Q: What does OFR2 give for Fe2 In1 Nb1 (Fm3̄m, no. 225) (+2% biaxial strain in the (110) plane)?
A: The computed energy gap is 0.00 eV.